Computed values

formula	system	theory	remark	result
In2O3 (Ia-3) with Se on 4.17% of the O sites (1.9×10²¹ cm⁻³)	periodic array of neutral dopants, at the undoped r2SCAN lattice, no spin-orbit coupling	LAK on r2SCAN geometries	not checked against measurements	E_V(doped) − E_V(undoped) with the host cores aligned -0.051 eV; Bloch character retained by the valence band edge 85 %; Se share of the VB edge 0.5 %; doping-induced conduction band edge shift (aligned at the host cores) 0.194 eV; conduction-band-edge spectral weight after doping 93 %; Se contribution to the conduction band minimum 2.6 %
cubic SrTiO3 (Pm-3m) doped with Si on 6.25% of the Ti sites (1.0×10²¹ cm⁻³)	periodically repeated neutral dopants, lattice constants fixed at the undoped r2SCAN values, no SOC	HSE06 on r2SCAN geometries	not checked against measurements	E_V(doped) − E_V(undoped) with the host cores aligned 0.059 eV; Bloch character retained by the valence band edge 98 %; Si share of the VB edge 0.0 %; doping-induced conduction band edge shift (aligned at the host cores) 0.032 eV; conduction-band-edge spectral weight after doping 89 %; Si contribution to the conduction band minimum 0.1 %
diamond (Fd-3m) with Sb on 1.56% of the C sites (2.8×10²¹ cm⁻³)	periodic array of neutral dopants, at the undoped r2SCAN lattice, no spin-orbit coupling	r²SCAN	not checked against measurements	E_V(doped) − E_V(undoped) with the host cores aligned 0.141 eV; Bloch character retained by the valence band edge 88 %; Sb share of the VB edge 7.4 %; doping-induced conduction band edge shift (aligned at the host cores) -0.192 eV; conduction-band-edge spectral weight after doping 95 %; Sb contribution to the conduction band minimum 10 %
MgZnO2 (Pmc21) with Hf on 12.5% of the Mg sites (2.6×10²¹ cm⁻³)	ordered alloy, periodic array of neutral dopants, at the undoped r2SCAN lattice, site symmetry m, no spin-orbit coupling	HSE06 on r2SCAN geometries	not checked against measurements; the host is distorted throughout the cell	E_V(doped) − E_V(undoped) with the host cores aligned -0.185 eV; Bloch character retained by the valence band edge 74 %; Hf share of the VB edge 0.3 %
P-site-doped AlP (F-43m) with 3.8×10²⁰ Te atoms per cm³ (1.56% of that sublattice)	periodically repeated neutral dopants, lattice constants fixed at the undoped r2SCAN values, no SOC	HSE06 on r2SCAN geometries	not checked against measurements	E_V(doped) − E_V(undoped) with the host cores aligned -0.018 eV; Bloch character retained by the valence band edge 99 %; Te share of the VB edge 1.5 %; doping-induced conduction band edge shift (aligned at the host cores) -0.052 eV; conduction-band-edge spectral weight after doping 99 %; Te contribution to the conduction band minimum 1.4 %
bulk AlAs (F-43m) in which Be substitutes for 6.25% of the Al (N_Be = 1.4×10²¹ cm⁻³)	periodically repeated neutral dopants, lattice constants fixed at the undoped r2SCAN values, no SOC	LAK on r2SCAN geometries	not checked against measurements	E_V(doped) − E_V(undoped) with the host cores aligned 0.154 eV; Bloch character retained by the valence band edge 98 %; Be share of the VB edge 1.7 %; doping-induced conduction band edge shift (aligned at the host cores) 0.127 eV; conduction-band-edge spectral weight after doping 100 %; Be contribution to the conduction band minimum 2.1 %
crystalline germanium (Fd-3m) with 3.4×10²⁰ cm⁻³ of lead impurities occupying 0.781% of the lattice sites	neutral dopants in a periodic supercell, undoped r2SCAN lattice parameters, without SOC, CBM taken at L	r²SCAN	not checked against measurements	E_V(doped) − E_V(undoped) with the host cores aligned 0.024 eV; Bloch character retained by the valence band edge 98 %; Pb share of the VB edge 1.6 %; doping-induced conduction band edge shift (aligned at the host cores) 0.002 eV; conduction-band-edge spectral weight after doping 99 %; Pb contribution to the conduction band minimum 0.7 %
InN (P63mc) with O on 1.39% of the N sites (4.5×10²⁰ cm⁻³)	periodic array of neutral dopants, at the undoped r2SCAN lattice, no spin-orbit coupling	LAK on r2SCAN geometries	not checked against measurements	E_V(doped) − E_V(undoped) with the host cores aligned -0.027 eV; Bloch character retained by the valence band edge 98 %; O share of the VB edge 0.1 %; doping-induced conduction band edge shift (aligned at the host cores) -0.058 eV; conduction-band-edge spectral weight after doping 99 %; O contribution to the conduction band minimum 0.5 %
Hf-substituted rutile GeO2 (P42/mnm) ([Hf] = 1.5×10²¹ cm⁻³, 4.17% of Ge sites)	periodically repeated neutral dopants, lattice constants fixed at the undoped r2SCAN values, no SOC	TASK on r2SCAN geometries	not checked against measurements	E_V(doped) − E_V(undoped) with the host cores aligned -0.017 eV; Bloch character retained by the valence band edge 99 %; Hf share of the VB edge 0.0 %; doping-induced conduction band edge shift (aligned at the host cores) 0.203 eV; conduction-band-edge spectral weight after doping 94 %; Hf contribution to the conduction band minimum 0.5 %
P-4m2 phase of GaAlAs2 in which cadmium substitutes for 12.5% of the gallium atoms (1.4×10²¹ dopants per cm³)	ordered alloy, neutral dopants in a periodic supercell, undoped r2SCAN lattice parameters, without SOC	TASK on r2SCAN geometries	not checked against measurements	E_V(doped) − E_V(undoped) with the host cores aligned 0.188 eV; Bloch character retained by the valence band edge 89 %; Cd share of the VB edge 5.3 %; doping-induced conduction band edge shift (aligned at the host cores) 0.207 eV; conduction-band-edge spectral weight after doping 90 %; Cd contribution to the conduction band minimum 2.5 %
4H-SiC (P63mc) with Pb on 1.56% of the C sites (7.6×10²⁰ cm⁻³)	periodic array of neutral dopants, site beside 4 Si (hexagonal), at the undoped r2SCAN lattice, site symmetry 3m, no spin-orbit coupling	HSE06 on r2SCAN geometries	not checked against measurements; another form is close in energy, and other methods may prefer it	E_V(doped) − E_V(undoped) with the host cores aligned -0.140 eV; Bloch character retained by the valence band edge 83 %; Pb share of the VB edge 1.2 %; doping-induced conduction band edge shift (aligned at the host cores) -0.032 eV; conduction-band-edge spectral weight after doping 89 %; Pb contribution to the conduction band minimum 2.1 %
bulk InAs (F-43m) in which Hg substitutes for 6.25% of the In (N_Hg = 1.1×10²¹ cm⁻³)	periodic dopant array, charge state q = 0, cell fixed to the undoped r2SCAN+rVV10 lattice, no SOC	TASK on r2SCAN geometries	not checked against measurements	E_V(doped) − E_V(undoped) with the host cores aligned 0.181 eV; Bloch character retained by the valence band edge 94 %; Hg share of the VB edge 5.3 %; doping-induced conduction band edge shift (aligned at the host cores) 0.048 eV; conduction-band-edge spectral weight after doping 100 %; Hg contribution to the conduction band minimum 3.5 %
Si3Ge (space group P-4m2) in which Ga replaces 0.694% of the Si atoms (2.5×10²⁰ cm⁻³)	ordered alloy, periodic neutral dopants, site beside 2 Si and 2 Ge, undoped r2SCAN lattice, site symmetry mm2, no SOC	LAK on r2SCAN geometries	not checked against measurements; another form is close in energy, and other methods may prefer it	E_V(doped) − E_V(undoped) with the host cores aligned 0.069 eV; Bloch character retained by the valence band edge 90 %; Ga share of the VB edge 3.0 %; doping-induced conduction band edge shift (aligned at the host cores) 0.020 eV; conduction-band-edge spectral weight after doping 99 %; Ga contribution to the conduction band minimum 0.3 %
B-site-doped BAs (F-43m) with 5.7×10²⁰ Si atoms per cm³ (1.56% of that sublattice)	periodically repeated neutral dopants, lattice constants fixed at the undoped r2SCAN values, no SOC	LAK on r2SCAN geometries	not checked against measurements	E_V(doped) − E_V(undoped) with the host cores aligned -0.025 eV; Bloch character retained by the valence band edge 100 %; Si share of the VB edge 0.5 %; doping-induced conduction band edge shift (aligned at the host cores) -0.073 eV; conduction-band-edge spectral weight after doping 98 %; Si contribution to the conduction band minimum 2.9 %
cubic SrTiO3:Sb (Pm-3m) with Sb_Ti on 3.7% of Ti sites, 6.2×10²⁰ cm⁻³	periodically repeated neutral dopants, lattice constants fixed at the undoped r2SCAN values, no SOC	LAK on r2SCAN geometries	not checked against measurements; forms that distort the whole host were lower	E_V(doped) − E_V(undoped) with the host cores aligned -0.048 eV; Bloch character retained by the valence band edge 100 %; Sb share of the VB edge 0.0 %; doping-induced conduction band edge shift (aligned at the host cores) 0.062 eV; conduction-band-edge spectral weight after doping 92 %; Sb contribution to the conduction band minimum 0.1 %
Bi-doped β-Ga2O3 (C2/m, 8.33% of Ga sites substituted, 3.2×10²¹ cm⁻³)	uncharged dopants in a regular array, each next to 6 oxygen atoms, r2SCAN lattice as before doping, SOC ignored	TASK on r2SCAN geometries	not checked against measurements	E_V(doped) − E_V(undoped) with the host cores aligned -0.040 eV; Bloch character retained by the valence band edge 79 %; Bi share of the VB edge 0.4 %
Sn-doped diamond (Fd-3m) with [Sn] = 2.8×10²¹ cm⁻³ (1.56 at.% on C sites)	periodically repeated neutral dopants, lattice constants fixed at the undoped r2SCAN values, no SOC	LAK on r2SCAN geometries	not checked against measurements	E_V(doped) − E_V(undoped) with the host cores aligned 0.599 eV; Bloch character retained by the valence band edge 62 %; Sn share of the VB edge 16 %; doping-induced conduction band edge shift (aligned at the host cores) -0.034 eV; conduction-band-edge spectral weight after doping 91 %; Sn contribution to the conduction band minimum 4.1 %
BAs (F-43m) with Zn on 3.12% of the B sites (1.1×10²¹ cm⁻³)	periodic array of neutral dopants, at the undoped r2SCAN lattice, no spin-orbit coupling	TASK on r2SCAN geometries	not checked against measurements	E_V(doped) − E_V(undoped) with the host cores aligned 0.245 eV; Bloch character retained by the valence band edge 87 %; Zn share of the VB edge 5.0 %; doping-induced conduction band edge shift (aligned at the host cores) 0.078 eV; conduction-band-edge spectral weight after doping 96 %; Zn contribution to the conduction band minimum 1.3 %
cubic BN (F-43m) doped with Se on 3.12% of the N sites (2.7×10²¹ cm⁻³)	periodically repeated neutral dopants, lattice constants fixed at the undoped r2SCAN values, no SOC	TASK on r2SCAN geometries	not checked against measurements	E_V(doped) − E_V(undoped) with the host cores aligned 0.181 eV; Bloch character retained by the valence band edge 89 %; Se share of the VB edge 9.6 %; doping-induced conduction band edge shift (aligned at the host cores) -0.263 eV; conduction-band-edge spectral weight after doping 98 %; Se contribution to the conduction band minimum 6.1 %
cubic ZnS (F-43m) doped with Br on 6.25% of the S sites (1.6×10²¹ cm⁻³)	periodically repeated neutral dopants, lattice constants fixed at the undoped r2SCAN values, no SOC	LAK on r2SCAN geometries	not checked against measurements	E_V(doped) − E_V(undoped) with the host cores aligned -0.091 eV; Bloch character retained by the valence band edge 95 %; Br share of the VB edge 2.0 %; doping-induced conduction band edge shift (aligned at the host cores) -0.084 eV; conduction-band-edge spectral weight after doping 97 %; Br contribution to the conduction band minimum 1.9 %
Ce-doped Zn2SnO4 (P4122), 25% Ce_Sn, 3.1×10²¹ cm⁻³	periodically repeated neutral dopants, lattice constants fixed at the undoped r2SCAN values, no SOC	HSE06 on r2SCAN geometries	not checked against measurements	E_V(doped) − E_V(undoped) with the host cores aligned 0.006 eV; Bloch character retained by the valence band edge 93 %; Ce share of the VB edge 0.8 %; doping-induced conduction band edge shift (aligned at the host cores) 0.326 eV; conduction-band-edge spectral weight after doping 80 %; Ce contribution to the conduction band minimum 3.4 %
MgZnO2(Pmc21):Sb_Mg 12.5%, 2.6×10²¹ cm⁻³	ordered (non-random) alloy, ordered array of neutral dopants, undoped-host r2SCAN cell, site point group Cs, SOC off	TASK on r2SCAN geometries	not checked against measurements; the host is distorted throughout the cell; another form is close in energy, and other methods may prefer it	E_V(doped) − E_V(undoped) with the host cores aligned -0.037 eV; Bloch character retained by the valence band edge 78 %; Sb share of the VB edge 0.2 %; energy of the minority-spin valence band edge relative to the majority-spin edge 0.035 eV
InAlP2 (space group P-4m2) in which Si replaces 6.25% of the Al atoms (6.8×10²⁰ cm⁻³)	ordered alloy, neutral dopants in a periodic supercell, undoped r2SCAN lattice parameters, without SOC	r²SCAN	not checked against measurements	E_V(doped) − E_V(undoped) with the host cores aligned -0.029 eV; Bloch character retained by the valence band edge 99 %; Si share of the VB edge 0.3 %; doping-induced conduction band edge shift (aligned at the host cores) -0.050 eV; conduction-band-edge spectral weight after doping 98 %; Si contribution to the conduction band minimum 3.0 %
Sb-substituted rutile GeO2 (P42/mnm) ([Sb] = 2.2×10²¹ cm⁻³, 6.25% of Ge sites)	periodically repeated neutral dopants, lattice constants fixed at the undoped r2SCAN values, no SOC	TASK on r2SCAN geometries	not checked against measurements	E_V(doped) − E_V(undoped) with the host cores aligned -0.104 eV; Bloch character retained by the valence band edge 99 %; Sb share of the VB edge 0.0 %; doping-induced conduction band edge shift (aligned at the host cores) -0.224 eV; conduction-band-edge spectral weight after doping 97 %; Sb contribution to the conduction band minimum 9.2 %
cubic BN (F-43m) with Be on 6.25% of the B sites (5.3×10²¹ cm⁻³)	periodic array of neutral dopants, at the undoped r2SCAN lattice, no spin-orbit coupling	r²SCAN	not checked against measurements	E_V(doped) − E_V(undoped) with the host cores aligned 0.198 eV; Bloch character retained by the valence band edge 95 %; Be share of the VB edge 2.5 %; doping-induced conduction band edge shift (aligned at the host cores) 0.207 eV; conduction-band-edge spectral weight after doping 99 %; Be contribution to the conduction band minimum 3.1 %